According to r²SCAN, BaSrCu2Ge2 (P-3m1, no. 164) has a stiffness coefficient c11 of 94.1 GPa, a stiffness coefficient c12 of 55.4 GPa, a stiffness coefficient c13 of 29.6 GPa, a stiffness coefficient c33 of 80.5 GPa, a stiffness coefficient c44 of 27.5 GPa and a stiffness coefficient c14 of 1.3 GPa.

At the r²SCAN+rVV10 level, C2H9N4O4P (Cc, no. 9) shows a stiffness coefficient c11 of 49.2 GPa, a stiffness coefficient c12 of 11.6 GPa, a stiffness coefficient c13 of 16.3 GPa, a stiffness coefficient c22 of 25.0 GPa, a stiffness coefficient c23 of 11.9 GPa and a stiffness coefficient c33 of 26.3 GPa.

According to r²SCAN, BaSc2O4 (Cmcm, no. 63) has a stiffness coefficient c11 of 284 GPa, a stiffness coefficient c12 of 68.8 GPa, a stiffness coefficient c13 of 73.0 GPa, a stiffness coefficient c22 of 227 GPa, a stiffness coefficient c23 of 126 GPa and a stiffness coefficient c33 of 254 GPa.

According to r²SCAN+U, BaYCrO4 (Pnma, no. 62) has a stiffness coefficient c11 of 243 GPa, a stiffness coefficient c12 of 76.3 GPa, a stiffness coefficient c13 of 89.7 GPa, a stiffness coefficient c22 of 310 GPa, a stiffness coefficient c23 of 80.7 GPa and a stiffness coefficient c33 of 247 GPa.

According to r²SCAN, α-Gd2Mo3O12 has a stiffness coefficient c44 of 26.6 GPa, a stiffness coefficient c55 of 30.0 GPa, a stiffness coefficient c66 of 40.7 GPa, a stiffness coefficient c15 of -0.4 GPa, a stiffness coefficient c25 of -2.2 GPa and a stiffness coefficient c35 of 8.0 GPa.

According to r²SCAN+rVV10, C12H8O2N4 (C2/m, no. 12) has a stiffness coefficient c44 of 1.9 GPa, a stiffness coefficient c55 of 9.8 GPa, a stiffness coefficient c66 of 1.3 GPa, a stiffness coefficient c15 of 0.6 GPa, a stiffness coefficient c25 of -0.3 GPa and a stiffness coefficient c35 of 0.1 GPa.

According to r²SCAN, Ba2In (I4/mmm) has a stiffness coefficient c11 of 30.2 GPa, a stiffness coefficient c12 of 10.8 GPa, a stiffness coefficient c13 of 9.5 GPa, a stiffness coefficient c33 of 16.0 GPa, a stiffness coefficient c44 of 7.9 GPa and a stiffness coefficient c66 of 16.1 GPa.

At the r²SCAN level, Nb6FeCo (Pm-3, no. 200) shows a stiffness coefficient c11 of 343 GPa, a stiffness coefficient c12 of 97.5 GPa and a stiffness coefficient c44 of 56.7 GPa.

According to r²SCAN+rVV10, Ba2Sr3Sb4 (P21/c) has a stiffness coefficient c44 of 23.6 GPa, a stiffness coefficient c55 of 21.5 GPa, a stiffness coefficient c66 of 22.1 GPa, a stiffness coefficient c15 of 4.1 GPa, a stiffness coefficient c25 of -0.6 GPa and a stiffness coefficient c35 of 1.0 GPa.

According to r²SCAN+rVV10, MgHgSn2As4 (I-4, no. 82) has a stiffness coefficient c11 of 77.4 GPa, a stiffness coefficient c12 of 46.5 GPa, a stiffness coefficient c13 of 46.1 GPa, a stiffness coefficient c33 of 75.5 GPa, a stiffness coefficient c44 of 34.0 GPa and a stiffness coefficient c66 of 33.4 GPa.

At the r²SCAN level, Ag3Sc3TiS8 (R-3m, no. 166) shows a stiffness coefficient c11 of 132 GPa, a stiffness coefficient c12 of 43.7 GPa, a stiffness coefficient c13 of 46.5 GPa, a stiffness coefficient c33 of 87.0 GPa, a stiffness coefficient c44 of 1.3 GPa and a stiffness coefficient c14 of -2.5 GPa.

According to r²SCAN+rVV10, C11H20N2O4 (P-1) has a stiffness coefficient c11 of 21.5 GPa, a stiffness coefficient c12 of 10.6 GPa, a stiffness coefficient c13 of 10.6 GPa, a stiffness coefficient c22 of 28.8 GPa, a stiffness coefficient c23 of 8.3 GPa and a stiffness coefficient c33 of 25.4 GPa.

According to r²SCAN, CuHPO4 (R-3) has a stiffness coefficient c11 of 101 GPa, a stiffness coefficient c12 of 31.2 GPa, a stiffness coefficient c13 of 25.3 GPa, a stiffness coefficient c33 of 54.0 GPa, a stiffness coefficient c44 of 32.2 GPa and a stiffness coefficient c14 of 5.5 GPa.

According to r²SCAN+rVV10, C2H7AgN6O (P2_1/c, no. 14) has a stiffness coefficient c46 of 6.0 GPa.

According to r²SCAN, Ba3Sc4O9 (R-3, no. 148) has a stiffness coefficient c15 of 1.2 GPa.

At the r²SCAN level, alpha-Na2PtO3 shows a stiffness coefficient c44 of 56.8 GPa, a stiffness coefficient c55 of 56.3 GPa, a stiffness coefficient c66 of 72.2 GPa, a stiffness coefficient c15 of 19.5 GPa, a stiffness coefficient c25 of -18.0 GPa and a stiffness coefficient c35 of 0.8 GPa.

According to r²SCAN, Ti3Ni3GeSi2 (P-62m, no. 189) has a stiffness coefficient c11 of 277 GPa, a stiffness coefficient c12 of 125 GPa, a stiffness coefficient c13 of 130 GPa, a stiffness coefficient c33 of 288 GPa and a stiffness coefficient c44 of 129 GPa.

At the r²SCAN+rVV10 level, AlH5C6OCl2 (P-1, no. 2) shows a stiffness coefficient c24 of -2.2 GPa, a stiffness coefficient c25 of -0.1 GPa, a stiffness coefficient c26 of -2.6 GPa, a stiffness coefficient c34 of 5.9 GPa, a stiffness coefficient c35 of 0.4 GPa and a stiffness coefficient c36 of -0.3 GPa.

According to r²SCAN+U, AgMn(PO4)2 (P-1, no. 2) has a stiffness coefficient c11 of 127 GPa, a stiffness coefficient c12 of 7.9 GPa, a stiffness coefficient c13 of 26.1 GPa, a stiffness coefficient c22 of 109 GPa, a stiffness coefficient c23 of 20.0 GPa and a stiffness coefficient c33 of 52.7 GPa.

According to r²SCAN, HoMg2Cu9 (P6_3/mmc, no. 194) has a stiffness coefficient c11 of 180 GPa, a stiffness coefficient c12 of 83.4 GPa, a stiffness coefficient c13 of 77.2 GPa, a stiffness coefficient c33 of 193 GPa and a stiffness coefficient c44 of 42.5 GPa.

At the r²SCAN level, Ni2Rh2IrPt2 (C2/m, no. 12) shows a stiffness coefficient c44 of 142 GPa, a stiffness coefficient c55 of 94.0 GPa, a stiffness coefficient c66 of 141 GPa, a stiffness coefficient c15 of -38.9 GPa, a stiffness coefficient c25 of -7.8 GPa and a stiffness coefficient c35 of 10.1 GPa.

According to r²SCAN, Sc8PSe3S3 (R-3m, no. 166) has a stiffness coefficient c11 of 157 GPa, a stiffness coefficient c12 of 47.3 GPa, a stiffness coefficient c13 of 55.9 GPa, a stiffness coefficient c33 of 143 GPa, a stiffness coefficient c44 of 65.3 GPa and a stiffness coefficient c14 of -18.3 GPa.

At the r²SCAN+rVV10 level, C16H17NO2S (P2_1, no. 4) shows a stiffness coefficient c44 of 4.6 GPa, a stiffness coefficient c55 of 4.1 GPa, a stiffness coefficient c66 of 4.3 GPa, a stiffness coefficient c15 of -0.8 GPa, a stiffness coefficient c25 of -0.1 GPa and a stiffness coefficient c35 of 2.4 GPa.

According to r²SCAN, CaMgAg2Al2 (P-3m1) has a stiffness coefficient c11 of 137 GPa, a stiffness coefficient c12 of 49.1 GPa, a stiffness coefficient c13 of 28.3 GPa, a stiffness coefficient c33 of 70.7 GPa, a stiffness coefficient c44 of 24.8 GPa and a stiffness coefficient c14 of 2.7 GPa.